DFT results

MgCd2Zn4O7 (Cm) (-1% biaxial strain in the (001) plane) was studied in DFT (r2SCAN), where its min. optical phonon freq. at Γ (imag. as negative) equals 46.14 1/cm. Within PET-OMat-S (machine-learned potential), HZnOF (Pnma, no. 62) is found to have a min. optical phonon freq. at Γ (imag. as negative) of 61.61 1/cm. Within DFT (r2SCAN), CdHg5S4Te2 (P3m1) (+2% uniaxial strain along [11-20]) is found to have a min. optical phonon freq. at Γ (imag. as negative) of 13.18 1/cm. Within PET-OMat-S (machine-learned potential), Al<sub>4</sub>CoRu<sub>2</sub> (R-3m, no. 166) (+1% uniaxial strain along [11-20]) is found to have a min. optical phonon freq. at Γ (imag. as negative) of 92.30 1/cm. Within DFT (PBEsol), In<sub>6</sub>As<sub>5</sub>N (P31m, no. 157) (+1% biaxial strain in the (10-10) plane, other dimensions held) is found to have a min. optical phonon freq. at Γ (imag. as negative) of 43.61 1/cm. Within PET-OMat-S (machine-learned potential), SnInAg<sub>2</sub>Sb<sub>2</sub> (R3m, no. 160) is found to have a min. optical phonon freq. at Γ (imag. as negative) of 26.60 1/cm. Within PET-MAD-S 1.6 (machine-learned potential), Cr2Co (Fd-3m) (-1% biaxial strain in the (111) plane) is found to have a min. optical phonon freq. at Γ (imag. as negative) of 138.0 1/cm. Bi<sub>2</sub>RbAgS<sub>4</sub> (C2, no. 5) was studied in DFT (r2SCAN), where its min. optical phonon freq. at Γ (imag. as negative) equals -45.14 1/cm.